With B2GP-PLYP-D3(BJ)//ωB97X-D3(BJ), we obtain for the gas-phase dissociative electron attachment e⁻ + Hhfac → hfac⁻ + H (parent molecule: hexafluoroacetylacetone (enol), hfac: the neutral radical of the hexafluoroacetylacetonato ligand) (remark: not checked against measurements) an E$_{th}$ (thermochemical, 0 K) of 0.08 eV.

With CCSD(T)//ωB97X-D3(BJ), we obtain for the gas-phase DEA reaction HOCl + e⁻ → OH + Cl⁻ (remark: not checked against measurements) an E$_{th}$ (thermochemical, 0 K) of -1.22 eV.